According to rev-vdW-DF2, the reaction Cu(iPr-amd)* → Cu* + iPr-amd* on Cu(111) (iPr-amd: N,N'-diisopropylacetamidinate) (remark: this method puts whole depositions too far uphill) has a reaction energy relative to isolated adsorbed species, without coadsorbate interactions of 0.18 eV.
According to PBEsol, the band of the bend of OH bonded to Mo and Zn (the higher in wavenumber of 2 such; one mode per cell) at the reacting site after the step O-H* + MoO2Cl2 → O-MoO2Cl* + HCl on hydroxylated wurtzite ZnO(0001) (5.6 bridging OH/nm²) (computational cell 1.1 nm² in area) (remark: not checked against measurements; the slab has an unscreened polarization field; the product may have lower forms; rough, from few k-points) has an integrated IR absorption intensity per cell, summed over both in-plane polarisations of 110 km/mol.
According to PBE0-D3(BJ)//ωB97X-D3(BJ), the gas-phase dissociative ionization e⁻ + GeCl2Br → GeClBr⁺ + Cl + 2 e⁻ (remark: not checked against measurements) has a thermochemical reaction threshold ΔE(0 K) of 11.85 eV.
According to RPBE//rev-vdW-DF2, the CH3CCCCH2* + O* → CH3CCCCH* + OH* step on the (110) surface of Mo has an activation energy relative to the separately adsorbed reactants of 1.40 eV.
According to r2SCAN+rVV10, a shorted metal/GaN/metal structure ((0001)-oriented wurtzite film, Ru(0001) electrodes) (8 cation planes thick, hcp Ru strained to fit the film, abrupt single-domain model) (remark: this method missed its lab check; includes any change in the interface's bonding) has an electron barrier change ΔΦn upon polarization switching (away from the electrode minus toward it) of -0.56 eV, a Φn(P away from electrode) − Φn(P toward electrode), scaled to a thick film of -0.54 eV and an effective charge-screening length l_eff of -0.018 Å.
At the RPBE on rescaled r2SCAN geometries level, F bound to the Al vacancy in ScAl in Pm-3m (F adjacent to 1 Al and 4 Sc) (remark: not checked against measurements) shows a binding energy of interstitial fluorine to the vacancy excluding ZPE (positive for attraction) of 1.24 eV and an energy released when the vacancy captures an interstitial F atom (positive if exothermic, with r²SCAN zero-point correction) of 1.23 eV.
According to r2SCAN, an In atom (bonded to 6 O; 2.57 Å from the defect) at interstitial H (charge +1; as a hydroxyl; nearest metals In at 2.5 Å, In at 2.6 Å, In at 2.8 Å, Ga at 3.1 Å and In at 3.1 Å) in amorphous In-Ga-Zn-O (In:Ga:Zn = 4:1:1) (remark: not checked against measurements; a learned potential made the glass; without the cell's charged background, about 0.2 eV higher per unit of positive charge; with the core hole its sign may differ) has an initial-state contribution to the In 1s binding energy shift from the average over In atoms in the defect-free film of 0.12 eV and an initial-state In 1s core-level binding energy shift relative to the same atom in the defect-free structure of 0.38 eV.
According to HSE06, an Ag_{Si} center in beta-silicon nitride has a r_min(Ag–N), charge state q = -2 of 2.04 Å, a distance of the Ag atom from the lattice site, charge -2 of 0.09 Å, a r_min(Ag–N), charge state q = -3 of 2.06 Å and a distance of the Ag atom from the lattice site, charge -3 of 0.32 Å.
At the optB88-vdW//rev-vdW-DF2 level, splitting of CH3OH* into co-products CH3* and OH* on the (111) face of rhodium (remark: the same calculation in rev-vdW-DF2 missed its lab check) shows a reaction barrier measured from the adsorbed reactant of 1.83 eV and an Ea,app (from the gas-phase reactant) of 1.13 eV.
At the r2SCAN+rVV10 level, a T-phase (P42/nmc) Hf0.5Zr0.5O2 (101) film with 5 layers of metal ions and vacuum on both sides ((hkl) in the 3.6 × 3.6 × 5.2 Å cell setting, Hf/Zr ordered in alternate planes, in-plane εxx = εyy = +1.5%, no adsorbates) (remark: not checked against measurements; it may have no barrier to the lower form; only metastable) shows a surface energy (mean of both faces, relative to the equally strained crystal) of 1.58 J/m², a ΔE vs. unstrained bulk m-phase (P21/c) of 561.8 meV per cation, an E − E_min (E_min: lowest energy found for this film) of 18 meV per cation and a vacuum level step across the film (positive-polarization side minus negative-polarization side) of -0.07 eV.
At the r2SCAN+SOC + Boltzmann transport with a constant mean free path level, SrIrGe3 in I4mm (r2SCAN structure) (remark: not checked against measurements) shows a three-axis-averaged transverse orbital Δρ/ρ(0) at Bℓ = 100 T nm (ℓ the mean free path) of 0.82 %, a three-axis-averaged transverse orbital Δρ/ρ(0) at Bℓ = 1000 T nm (ℓ the mean free path) of 29 %, an orbital contribution to the longitudinal magnetoresistance at Bλ = 100 T nm, averaged over x, y and z of 0.32 % and an orbital contribution to the longitudinal magnetoresistance at Bλ = 1000 T nm, averaged over x, y and z of 11 %.
According to rev-vdW-DF2//r2SCAN+rVV10, the reaction HfCp(NMe2)3 → Hf(C5H5)(NMe2)2* + NMe2* (HfCp(NMe2)3 = (cyclopentadienyl)tris(dimethylamido)hafnium) at a full inhibitor layer of hexafluoroacetylacetone (enol) (bound by Hhfac → C5HO2F6* + ½ H2; 2.5 per nm²) on bare Ru(0001) slab (1.57 nm² of surface per supercell) (remark: not checked against measurements; from a constrained structure, not a true saddle; the inhibitors move aside, over an unknown barrier) has a ΔETS (vs. separated reactants) of 2.26 eV, an activation barrier relative to the adsorbed state of 2.96 eV and a ΔE‡ shift of the TS level by the inhibitor (inhibited − uninhibited, best site on each) of 4.04 eV.
According to B3LYP-D4/C-PCM, the third transition state in the aqueous cleavage of the Si-N bond of Si(NH2)3-NHSi(OH)3 (a cluster model of silicon nitride) by HF2⁻ (3 further explicit waters, etchant at 1 mol/L, associative path; at this point: H transfer) has a r(Si–N_leaving) of 2.079 Å and an imaginary-mode frequency νi (magnitude) of 654 cm^-1.
According to r2SCAN, diffusion of the Ti_{Au}-v_{Au} complex in face-centered cubic gold (path: the lowest for long-range travel) (remark: the same calculation in PBEsol missed its lab check) has a minimum eigenvalue of ΔPij = Pij(saddle) − ⟨Pij(ground state)⟩, averaged over orientations, P being the elastic dipole tensor (positive for expansion) of 1.6 eV, an intermediate principal value of the saddle-point elastic dipole tensor relative to the orientation-averaged ground state (positive = expansive) of 2.2 eV and a highest principal value of the activation elastic dipole tensor (saddle point minus orientation-averaged ground state, positive for expansion) of 7.7 eV.
According to RPBE//rev-vdW-DF2, the NH2* + O* → NH* + OH* step on the (111) surface of Ni (remark: not checked against measurements) has a reaction energy relative to isolated adsorbed species, without coadsorbate interactions of -0.05 eV.
According to HSE06 on r2SCAN geometries, a Ga atom (neighbours O at 1.90, 1.94, 1.98 and 1.98 Å; H at 1.61 Å; nearest metal In at 2.97 Å; 1.61 Å from the defect) at an O vacancy holding one H (charge -1; as H on metal; the missing O was bonded to 2 In, 1 Ga and 1 Zn; nearest metals In at 2.1 Å, Ga at 2.1 Å, Zn at 2.2 Å, In at 2.3 Å and Zn at 3.3 Å) in InGaZnO4 (amorphous) (remark: such values missed their lab check; a learned potential made the glass; it may ionize in a larger cell; metals trap two of the electrons, and in HSE06 such forms are almost never as stable as charge +1) has a ⁷¹Ga NMR quadrupolar coupling parameter C_Q of 14.3 MHz and a quadrupolar asymmetry of 0.70.